HSE06 hybrid DFT gives InScS2 in R-3m a V/N of 22.8 Å³ per atom.
MS1 predicts that Al2Sc6CN in Fm-3m (uniaxial [111] strain of -1.2%) has a V/N of 17.8 Å³ per atom.